Calculated properties

Co1 Mn1 O6 Sr2 (I4/mmm) by r²SCAN+U → nearest neighbours (Co–O) 1.86 Å, nearest neighbours (Mn–O) 1.90 Å, nearest neighbours (Sr–O) 2.71 Å
Mn1 Pd8 V2 (C2/m) by r²SCAN → field gradient Vzz (V) 1.12 ×10²¹ V/m², field gradient's asymmetry (V) 0.54, quadrupole coupling size (V) 1.41 MHz, highest NQR line (V) 0.294 MHz, field gradient Vzz (Mn) -1.28 ×10²¹ V/m², field gradient's asymmetry (Mn) 0.47
Hf1 Mo1 O6 Ta1 (P-31c) by r²SCAN+U shifted to the HSE06 gap → refractive index at 589 nm (across c) 2.40, refractive index at 589 nm (along c) 2.26
Bi1 P1 Pb1 Sr2 (P2_1/m) by HSE → computed band gap 0.41 eV
Ca2Au4Ga3Sb (P-4m2) by r²SCAN → states at the Fermi level per eV per atom of its element (Ca 3d) 0.40, states at the Fermi level per eV per atom of its element (Au 5d) 0.12, states at the Fermi level per eV per atom of its element (Ga 4s) 0.11, states at the Fermi level per eV per atom of its element (Ga 4p) 0.55, states at the Fermi level per eV per atom of its element (Sb 5s) 0.097, states at the Fermi level per eV per atom of its element (Sb 5p) 0.41
Mg1 Pd4 Sb2 Sr1 (R-3m) by r²SCAN → field gradient Vzz (Sr) -1.50 ×10²¹ V/m², field gradient's asymmetry (Sr) 0.00, quadrupole coupling size (Sr) 11.1 MHz, highest NQR line (Sr) 1.85 MHz, field gradient Vzz (Mg) -0.07 ×10²¹ V/m², field gradient's asymmetry (Mg) 0.00
LaRhSn (Pnma) by r²SCAN → nearest neighbours (La–Rh) 2.72 Å, nearest neighbours (Rh–Sn) 2.75 Å
Mg24 Sr5 (I-43m) by r²SCAN → plasma frequency 3.14 eV, rms Fermi velocity 4.04 ×10⁵ m/s, resistivity times mean free path 21.8 ×10⁻¹⁶ Ω m²
Ni1 Pt2 (P2_1/c) by r²SCAN → computed band gap with spin-orbit coupling 0.00 eV
PdPt6Cu (Fm-3m) by r²SCAN → states at the Fermi level per eV per atom of its element (Pd 4d) 1.55, states at the Fermi level per eV per atom of its element (Pt 5d) 1.20, states at the Fermi level per eV per atom of its element (Cu 3d) 0.15
Cu2 Rh1 Y1 (I4/mmm) by r²SCAN → permittivity at 633 nm (ε1) 4.8, permittivity at 633 nm (ε2) 27
C10H4F2I2N2 (C2/c) by r²SCAN+rVV10 → nearest neighbours (C–H) 1.08 Å, nearest neighbours (C–N) 1.31 Å, nearest neighbours (C–F) 1.34 Å, nearest neighbours (C–C) 1.38 Å, nearest neighbours (C–I) 2.09 Å